Calculations on Mo2Te6W (#63) with r2SCAN+rVV10 yield an energy of formation of -0.2 eV/atom.
With r²SCAN, we obtain for CrSi3Ta4 (#140) a density of 11.82 g/cm³, an energy above competing phases of 22 meV/atom, a cohesive energy of 6.72 eV/atom and a states at Fermi level of 0.45 per eV per atom.
Calculations on the (010) surface of Cu4Mg4NiO9 (Cm) with the study of adsorption in HSE06 (starting from r2SCAN's structures) yield an adsorption energy of OH by HSE06 of 1.48 eV.
Calculations on a (210)-oriented AlGeLaO6Sr surface (#129) with r²SCAN yield a surface energy of 1.5 J/m2.
With r²SCAN, we obtain for B2C2Ca (#140) an energy of formation of -0.4 eV/atom.
Calculations on a (001)-oriented HfN3Ti2 surface (#71) (slab: large) with r²SCAN yield an adsorption energy of H by r2SCAN of -0.23 eV.
Calculations on FeRhPt4 (P2/m) with r²SCAN yield an energy of formation of -0.2 eV/atom.
With vdW-DF-cx, we obtain for CsHgRb (#160) a density of 3.64 g/cm³, an energy above competing phases of 71 meV/atom and a states at Fermi level of 0.43 per eV per atom.
With r2SCAN+U, we obtain for O13Sb4W2 (#1) a theoretical least direct gap of 1.96 eV.
Calculations on a (310)-oriented spinel zinc aluminum selenide surface with r²SCAN yield a surface energy of 0.5 J/m2.
With r2SCAN+rVV10, we obtain for HfP2S6 (#84) a net moment of 0.0 μB/atom.
With G0W0 with spin-orbit coupling, we obtain for ZnGaAsTe (Pmn21) a theoretical band gap of 1.5 eV.